Simulation summary

formula, case, theory, remark, result
a-In–Ga–Zn–O with cation ratio In:Ga:Zn = 2:1:3, "O atom (bonded to 1 In, 1 Ga and 2 Zn; 3.44 Å from the defect) at interstitial H (charge -1; as a hydroxyl; nearest metals Zn at 2.3 Å, Zn at 2.3 Å, Zn at 2.5 Å, Zn at 2.6 Å and Zn at 2.8 Å)", r2SCAN, "such values missed their lab check; a learned potential made the glass; metals trap two of the electrons, and in HSE06 such forms are almost never as stable as charge +1; includes a lasting rearrangement of the glass", ¹⁷O quadrupolar coupling constant C_Q 2.26 MHz; electric-field-gradient (EFG) asymmetry η 0.57
amorphous gallium-zinc oxide (2:1 Ga:Zn), "O atom (bonded to 2 Ga and 1 Zn; 2.60 Å from the defect) at an O vacancy with one H 3.6 Å away (charge -1; as H on metal; the missing O was bonded to 2 Ga and 1 Zn; the metals nearest to the vacant site are Ga at 1.5 Å, Ga at 1.6 Å, Zn at 2.1 Å, Ga at 3.2 Å and Ga at 3.2 Å)", HSE06 on r²SCAN geometries, such values missed their lab check; a learned potential made the glass; metals trap two of the electrons; includes a lasting rearrangement of the glass, ¹⁷O quadrupolar coupling constant C_Q 5.77 MHz
amorphous In-Zn oxide (In:Zn = 2:1), "O atom (bonded to 3 In and 1 Zn at 1.99 to 2.29 Å), defect-free, quenched sample 8", r2SCAN, such values missed their lab check; a learned potential made the glass, ¹⁷O quadrupolar coupling constant C_Q -1.95 MHz; electric-field-gradient (EFG) asymmetry η 0.75
a-In–Ga–Zn–O with cation ratio In:Ga:Zn = 2:1:2, "O atom (bonded to 3 In; 3.33 Å from the defect) at an O vacancy (charge 0; the missing O was bonded to 2 In and 2 Ga; nearest metals In at 1.9 Å, Ga at 2.1 Å, Ga at 2.2 Å, In at 2.4 Å and Zn at 2.9 Å)", LAK on r²SCAN geometries, such values missed their lab check; a learned potential made the glass; it may ionize in a larger cell, ¹⁷O quadrupolar coupling constant C_Q 4.70 MHz